formula & case & theory & remark & result \\
\hline
Mo((CH3)3CN)2(N(CH3)2)2/HCOOH thermal ALD process for Mo on Mo(321) & doses: 10 Pa for 2 s then 100 Pa for 10 s, with 5 s purges & a mean-field microkinetic model on rev-vdW-DF2 (worse than guessing on published processes) & this model missed its lab check; every site acts as a step edge in the model; the model has no sink for the precursor's carbon, so any that stays limits growth; saturation is unsure, as dense layers rebuild the surface; no growth of Mo, with solid C favoured; that may be false, as this functional puts deposition too far uphill; not yet steady & net Mo growth per cycle (200 °C) 0.00 atoms/nm² \\
thermal ALD of Mo3Si on Si-terminated Mo3Si(110) from Mo((CH3)3CN)2(N(CH3)2)2, then SiH2I2 & doses: 10 Pa for 2 s then 100 Pa for 10 s, with 5 s purges & a mean-field microkinetic model on RPBE//rev-vdW-DF2 (worse than guessing on published processes) & this model missed its lab check; growth from the precursor alone may be false; the model has no sink for the precursor's carbon, so any that stays limits growth; some by-products' volatility is assumed; saturation is unsure, as dense layers rebuild the surface; no growth of Mo3Si; that may be false, as this functional puts deposition too far uphill & net Mo growth per cycle (400 °C) 0.00 atoms/nm²; net Si growth per cycle (400 °C) 0.00 atoms/nm² \\
thermal ALD of MoSi2 on Si-terminated hexagonal MoSi2(10-11) from MoO2Cl2, then SiH3Cl & doses: 10 Pa for 2 s then 100 Pa for 10 s, with 5 s purges & a mean-field microkinetic model on rev-vdW-DF2 (worse than guessing on published processes) & this model missed its lab check; some by-products' volatility is assumed; saturation is unsure, as dense layers rebuild the surface; no growth of MoSi2, with solid SiO2 favoured; that may be false, as this functional puts deposition too far uphill & net Mo growth per cycle (300 °C) 0.00 atoms/nm²; net Si growth per cycle (300 °C) 0.00 atoms/nm²; net Mo growth per cycle (400 °C) 0.00 atoms/nm²; net Si growth per cycle (400 °C) 0.00 atoms/nm² \\